| Compound | Symmetry | Theory | Result |
|---|---|---|---|
| Sr2Zn5Al | Cmcm, orthorhombic | r2SCAN meta-GGA | hyperbolic bandwidth 0.00 eV; mean ε2 over 800–2500 nm (interband only, no Drude term) 47 |
| Sr4HgF10 | I4/m, tetragonal | r2SCAN meta-GGA | electron effective mass m* 1.10 m₀ |
| HfNi2ZnAl4 | I4/mmm, tetragonal | r2SCAN meta-GGA | free-carrier plasma energy without interband screening 4.57 eV; lowest bare plasma energy over all polarisations 3.59 eV; lowest bulk plasmon energy 17.10 eV; fraction of incident sunlight absorbed by an opaque specimen 46 %; luminous transmittance of a 10 nm thick film 27 %; hyperbolic bandwidth 0.00 eV |
| C10H16Cu3N10Zn | P-1 | r2SCAN+rVV10 | minimum N–H interatomic distance 1.02 Å; minimum C–H interatomic distance 1.09 Å; minimum C–N interatomic distance 1.17 Å; minimum Cu–C interatomic distance 1.88 Å; minimum Zn–N interatomic distance 1.94 Å; minimum Cu–N interatomic distance 2.00 Å |